DFT results

With dielectric-dependent PBE0, we obtain for amorphous Sc0.8Al0.2O1.5 on Ge (remark: a learned potential made the glass; this method failed its lab check) a theoretical band gap of the dielectric of 6.037 eV.
With HSE06 with spin–orbit coupling, we obtain for the AlSb/HgₓCd₁₋ₓSe (x = 0.1875) interface, pseudomorphic on GaSb(110) an E_v(first layer) - E_v(second layer) of 0.979 eV, a theoretical band gap of the first layer of 1.433 eV and a theoretical band gap of the second layer of 1.038 eV.